Computed values

monoclinic ordered SiTe₀.₅S₁.₅ (space group No. 5) by TASK → electron effective mass 0.54 mₑ
trigonal LaHfPd₂Ga₂ (space group No. 164) by HSE06 (remark: doubtful: it includes the strain energy of another functional's geometry) → formation energy -0.90 eV/atom
tetragonal NaLi₂AgI₄ (space group No. 121), under uniaxial strain of -1.5% in the [110] direction by r2SCAN → lowest optical-branch frequency at the BZ center (negative for an imaginary mode) 34.08 cm^-1, average high-frequency dielectric constant 3.199, mean long-wavelength refractive index 1.788
Cu3Au-type MnNi₃ by HSE06 → lowest optical-branch frequency at the BZ center (negative for an imaginary mode) 207.1 cm^-1
tetragonal BaNiZnAl₂ (space group No. 107) by HISS → calculated band-gap energy 0.00 eV
RbKCa2P2 (space group P4mm) by PET-OMat-S (machine-learned potential) → formation energy -0.79 eV/atom
orthorhombic Y₂Rh₂In (space group No. 71) by HSE06 (remark: without LO-TO splitting) → ω_max(Γ) 198 cm^-1
tetragonal Y₃Ru₂Ga (space group No. 123) by LDA (remark: doubtful: it includes the strain energy of another functional's geometry) → formation energy -0.42 eV/atom
C6Br4O6Ru2 (space group C2/m) by HSE06+D3(BJ) (remark: without LO-TO splitting) → ω_max(Γ) 2237 cm^-1
triclinic Au₂AsPSe₈ (space group No. 1) by rVV10 (remark: doubtful) → mh* (harmonic average over directions) 0.987 mₑ
theta-alumina, under uniaxial strain of +2.4% in the [100] direction by DD-PBE0 → calculated band-gap energy 7.92 eV; vs experimental value: unstrained Al2O3 (θ, C2/m): band gap 7.4 eV
monoclinic TaNbMoP₃ (space group No. 8) by r2SCAN → cell volume per atom 15.4 Å³/atom